{"formula": "monoclinic S₃SbY", "sg": "P2₁/m", "case": "substitutional magnesium on the yttrium site, defect formation energy minimized over growth conditions", "xc": "r2SCAN+rVV10 with HSE06 band edges", "formation energy at the VBM for charge state +1 [eV]": 1.21, "formation energy at the VBM for charge state 0 [eV]": 1.12, "formation energy at the VBM for charge state -1 [eV]": 1.14}
{"formula": "β-Li₃O₄P", "case": "missing lithium atom, 2a site at (0, 0.16, 0)", "xc": "r2SCAN with HSE06 band edges", "remark": "further charges may be stable", "ZPL (e⁻ capture at q = 0) [eV]": 5.88, "lattice reorganization energy λ (e⁻ capture, initial q = 0) [eV]": 1.44, "average phonon energy for electron capture in charge state 0 [meV]": 89, "lower bound on the HR factor for electron capture at charge 0": 16.3, "classical ΔE_b for nonradiative electron capture at charge 0 [eV]": 3.41, "luminescence peak if a centre of charge 0 captures an electron radiatively [eV]": 4.43}
{"formula": "cubic RuTe₂", "sg": "Pa-3", "case": "substitutional nitrogen on the tellurium site", "xc": "r2SCAN with HSE06 band edges", "remark": "further charges may be stable", "unpaired-spin count for q = +3": 0.00, "unpaired-spin count for q = +2": 1}
{"formula": "monoclinic KSb", "sg": "P2₁/c", "case": "substitutional tellurium on the antimony site, 4e (0.32, 0.6, 0.29)", "xc": "r2SCAN+rVV10 with HSE06 band edges", "unpaired-spin count for q = +1": 0.00, "unpaired-spin count for q = 0": 1, "unpaired-spin count for q = -1": 0.00}
{"formula": "tetragonal AgCuHgS₄Si(112) surface", "sg": "I-4", "case": "terminated by half a plane of S over 2 S, from the bulk band edges", "xc": "HSE", "electron affinity (EA) [eV]": 4.72}
{"formula": "tetragonal Ga₂S₄Te", "sg": "I4/m", "case": "substitutional bromine on the sulfur site", "xc": "r2SCAN+rVV10 with HSE06 band edges", "remark": "further charges may be stable", "full width at half maximum of the emission band at 300 K for hole capture at charge 0 [eV]": 0.52}
{"formula": "orthorhombic CuO₃Y(100) surface", "sg": "Pnma", "case": "terminated by 2 O over Y", "xc": "r²SCAN", "surface energy [J m⁻²]": 1.17}
{"formula": "FeSiB", "sg": "C2/m", "case": "(11-1) surface, ending in Si over B", "xc": "r²SCAN", "sphere-integrated magnetic moment of the topmost iron atoms [μ_B]": 1.16}
{"formula": "monoclinic C₃KN₃O₄", "sg": "C2/m", "case": "missing nitrogen atom, 8j site, fractional coordinates 0.11, 0.26, 0.79, in equilibrium with the competing phases the host would decompose into", "xc": "r2SCAN with HSE06 band edges", "energy of defect formation with the Fermi level at the gap centre [eV]": 0.88}
{"formula": "monoclinic ordered Hf₀.₅Zr₀.₅O₂", "sg": "Pc", "case": "defect pair of substitutional gallium on the hafnium site and substitutional yttrium on the zirconium site, compositionally ordered alloy", "xc": "HSE", "remark": "the host may rearrange around Ga_Hf–Y_Zr(+2); the host may rearrange around Ga_Hf(+1); the host may rearrange around Y_Zr(+1)", "binding energy of the complex for (Ga_Hf-Y_Zr)⁺² from Ga_Hf⁺¹ + Y_Zr⁺¹ (positive = bound) [eV]": 1.19}
{"formula": "orthorhombic HfO₂", "sg": "Pca2₁", "case": "silver at an interstitial site", "xc": "r2SCAN with HSE06 band edges", "remark": "further charges may be stable", "(+2/+3) defect level above the top of the valence band [eV]": 0.87, "(+2/+3) defect level below the bottom of the conduction band [eV]": 5.21, "(+1/+2) defect level above the top of the valence band [eV]": 1.38, "(+1/+2) defect level below the bottom of the conduction band [eV]": 4.71, "(-1/+1) defect level above the top of the valence band [eV]": 4.33, "(-1/+1) defect level below the bottom of the conduction band [eV]": 1.76}
{"formula": "orthorhombic Gd₂Mo₃O₁₂", "measured": "Gd2Mo3O12 (phase not stated): density 4.6 g/cm³", "xc": "r²SCAN", "hull distance [meV/atom]": 9, "cohesive energy E_c [eV/atom]": 6.16, "mass per unit volume [g/cm³]": 4.53}
{"formula": "alpha-Al₂O₃", "sg": "R-3c", "case": "defect pair of substitutional chlorine on the oxygen site and substitutional zinc on the aluminum site", "xc": "HSE", "defect magnetic moment μ in the q = +2 state [μ_B]": 2, "defect magnetic moment μ in the q = +1 state [μ_B]": 1, "defect magnetic moment μ in the q = 0 state [μ_B]": 0}
{"formula": "rhombohedral B₂FeInO₆(2-1-16) surface", "sg": "R-3", "case": "terminated by O over B, O, O, O, FeIn and O, from the bulk band edges", "xc": "HSE", "electron affinity (EA) [eV]": 4.12}
{"formula": "BiScSe3", "sg": "P21/m", "case": "(10-2) surface, ending in Se over Se and Sc, from the bulk band edges", "xc": "HSE", "ionization potential [eV]": 5.48}
{"formula": "zincite (OZn)", "case": "substitutional hafnium on the zinc site", "xc": "HSE", "remark": "further charges may be stable", "(+1/+2) defect level above the top of the valence band [eV]": 2.40, "(+1/+2) defect level below the bottom of the conduction band [eV]": 0.13, "(0/+1) defect level below the bottom of the conduction band [eV]": 0.03}